DFT results

compound	case	functional	remark	result
fcc Ir(111) / 1 atomic plane of bcc W(110) / fcc Ir(111) junction	stacking sequence from the bottom, 15:14:15 surface-cell match, coherency strain at most 1.8%, relative azimuthal rotation of close-packed rows between neighbours 11° then 11°, twin relationship between the leads	PBEsol + Landauer transport	the same calculation in r2SCAN missed its lab check on sharp joins of pure metals; an idealized interface; a layer is distorted or partly rebuilt	specific resistance 0.939 fΩ m²; electron reflection coefficient R (mean) 64.1 %; Landauer conductance per unit area 0.6826 ×10¹⁵ S/m²
bcc-Mo(110)/N/fcc-Cu(111) heterostructure with nitrogen at an areal density of 7.8 atoms/nm²	stack given from the bottom upwards, 11:14 matched surface cells, coherency strain up to 1.7%, azimuthal misorientation 4° between successive crystals' close-packed rows	LAK + Landauer transport	the same calculation in r2SCAN missed its lab check on sharp joins of pure metals; an idealized interface	specific resistance 1.11 fΩ m²; electron reflection coefficient R (mean), bottom Mo side incidence 55.0 %; average probability that an electron coming from the upper Cu is reflected 55.6 %; Landauer conductance per unit area 0.4958 ×10¹⁵ S/m²
the Σ33 (714)[11-2] symmetric tilt grain boundary in CsCl-type IrAl	-	PBEsol+SOC + Landauer transport	the same calculation in r2SCAN missed its lab check on pure metals' clean boundaries; may not be converged	specific resistance 7.96 fΩ m²; electron reflection coefficient R (mean) 71.1 %; Landauer conductance per unit area 0.08937 ×10¹⁵ S/m²
56.4°[111] (-5 9 -4)/(-18 7 11) ATGB in fcc Rh	-	LAK + Landauer transport	the same calculation in r2SCAN missed its lab check; may depend on the cell's size; a form of nearly equal energy has another resistance; may not be converged	specific resistance 0.394 fΩ m²; average reflection probability R for electrons incident from the (-5 9 -4) grain 47.7 %; average reflection probability R for electrons incident from the (-18 7 11) grain 48.0 %; Landauer conductance per unit area 1.214 ×10¹⁵ S/m²
(21-33) twin boundary in WC-type WC	-	PBEsol + Landauer transport	the same calculation in r2SCAN missed its lab check on pure metals' clean boundaries	specific resistance 5.25 fΩ m²; electron reflection coefficient R (mean) 61.3 %; Landauer conductance per unit area 0.1168 ×10¹⁵ S/m²
bcc-Mo(110)/F/bcc-Mo(110) with an interfacial F areal density of 7.1 nm⁻²	lower layer first, close-packed rows parallel	LAK + Landauer transport	the same calculation in r2SCAN missed its lab check on sharp joins of pure metals; an idealized interface	specific resistance 0.813 fΩ m²; electron reflection coefficient R (mean) 47.6 %; Landauer conductance per unit area 0.5853 ×10¹⁵ S/m²
the antiphase boundary on (1 1 1) with displacement vector 1/2[1 -1 0] in L12 Al3Sc	-	LAK + Landauer transport	the same calculation in r2SCAN missed its lab check on pure metals' clean boundaries	specific resistance 1.15 fΩ m²; electron reflection coefficient R (mean) 38.5 %; Landauer conductance per unit area 0.3351 ×10¹⁵ S/m²
hcp Ru bicrystal interface, asymmetric 33° grain boundary, plane pair (-1 -4 5 14)/(-1 -5 6 13)	-	r2SCAN + Landauer transport	this method missed its lab check	specific resistance 0.683 fΩ m²; average reflection probability R for electrons incident from the (-1 -4 5 14) grain 54.4 %; average reflection probability R for electrons incident from the (-1 -5 6 13) grain 54.7 %; Landauer conductance per unit area 0.7986 ×10¹⁵ S/m²